Computed values

Calculations on Sc7IrMo8O32 in C2/m with r2SCAN+U yield an IIR of the most intense line of 11039 km/mol per formula unit, a volume-normalized sum of all IR mode intensities of 160.14 km/mol per Å³, an IR intensity ratio I_max/ΣI of 12 % and a highest Γ-point phonon frequency without LO–TO splitting of 814 cm^-1.